Calculated properties

Calculations on the (101) RhCo2Ni2Al5 surface (P4/mmm) (5.6 Å film) with r2SCAN yield a density of states within about 0.2 eV of the Fermi level of 0.392 states/eV per atom, a spin polarisation near the Fermi level of 0.94 % and a largest spin moment on one atom of 1.832 μB.

Calculations on the (001) LaZnGa3 surface (P21/m) (17.1 Å film) with PBEsol yield a density of states within about 0.2 eV of the Fermi level of 0.401 states/eV per atom.

With WC, we obtain for the (100) Ti5MoCu2 surface (I4/mmm) (11.1 Å film) a density of states within about 0.2 eV of the Fermi level of 1.503 states/eV per atom.

With LDA, we obtain for the (110) TaCo2Ga surface (Fm-3m) (8.3 Å film) a density of states within about 0.2 eV of the Fermi level of 0.903 states/eV per atom and a largest spin moment on one atom of 0.000 μB.

Calculations on FeCu2Al4 (I4/mmm) with HSE06 yield a density of states within about 0.2 eV of the Fermi level of 0.352 states/eV per atom.

With r2SCAN, we obtain for the (100) MgPtIn surface (I4mm) (15.6 Å film) a density of states within about 0.2 eV of the Fermi level of 0.247 states/eV per atom.

With HSE06, we obtain for the (100) MoNi5 surface (Cmmm) (5.3 Å film) a density of states within about 0.2 eV of the Fermi level of 0.564 states/eV per atom.

Calculations on a (0001)-cut slab of VSn2 (about 7 Å thick, with Pb for the outermost Sn) with WC (remark: doubtful) yield a density of states within about 0.2 eV of the Fermi level of 0.918 states/eV per atom and a spin polarisation near the Fermi level of 12.49 %.

With LDA, we obtain for the (100) Ti2Al5 surface (C2/m) (17.0 Å film) a density of states within about 0.2 eV of the Fermi level of 0.766 states/eV per atom.

Calculations on the (10-11) Ta2Mo5 surface (R-3m) (3.8 Å film) with r2SCAN yield a density of states within about 0.2 eV of the Fermi level of 1.187 states/eV per atom.

Calculations on Sc3Ni2Ga (P4/mmm) with HISS yield a density of states within about 0.2 eV of the Fermi level of 0.409 states/eV per atom.

Calculations on a (0001)-cut slab of Pt2Cu (about 13 Å thick, with Pd for the outermost Pt) with LDA (remark: doubtful) yield a density of states within about 0.2 eV of the Fermi level of 0.959 states/eV per atom.

With r2SCAN, we obtain for CoPtSe4 (P2/m) a density of states within about 0.2 eV of the Fermi level of 0.284 states/eV per atom.

With PBEsol, we obtain for the (010) CoTi2S4 surface (C2/m) (8.3 Å film) (remark: doubtful) a density of states within about 0.2 eV of the Fermi level of 0.525 states/eV per atom, a spin polarisation near the Fermi level of -4.76 % and a largest spin moment on one atom of 0.801 μB.

With rSCAN, we obtain for the (001) VSn surface (I4/mmm) (22.3 Å film) a density of states within about 0.2 eV of the Fermi level of 0.638 states/eV per atom.

With AM05, we obtain for the (101) VWSn surface (I4/mmm) (9.4 Å film) a density of states within about 0.2 eV of the Fermi level of 0.983 states/eV per atom.

With N12, we obtain for the (100) Ir8Ni surface (I4/mmm) (8.1 Å film) a density of states within about 0.2 eV of the Fermi level of 1.338 states/eV per atom.

With HSE03, we obtain for the (100) V9W surface (P21/m) (14.0 Å film) a density of states within about 0.2 eV of the Fermi level of 1.062 states/eV per atom.

With r2SCAN, we obtain for the (100) surface of Ti5WZn2 (I4/mmm) (4.5 Å film) a density of states within about 0.2 eV of the Fermi level of 1.460 states/eV per atom.

Calculations on the (11-20) surface of Ta2MoN3 (P-6m2) (4.4 Å film) with HISS yield a density of states within about 0.2 eV of the Fermi level of 0.484 states/eV per atom.

With r2SCAN+SOC, we obtain for the (010) La6GeSe5 surface (C2/m) (19.3 Å film) a density of states within about 0.2 eV of the Fermi level of 0.499 states/eV per atom.

Calculations on half-Heusler ScPtSn with r2SCAN yield a density of states within about 0.2 eV of the Fermi level of 0.833 states/eV per atom and a mean Fermi velocity of 3.859 10⁵ m/s.

With r2SCAN, we obtain for the (010) Sr2CaAu surface (Pnma) (15.5 Å film) a density of states within about 0.2 eV of the Fermi level of 0.900 states/eV per atom.

Calculations on a (100)-cut slab of HfZrZn4 (about 8 Å thick ({11-20} on the underlying hexagonal axes)) with r2SCAN yield a density of states within about 0.2 eV of the Fermi level of 0.971 states/eV per atom.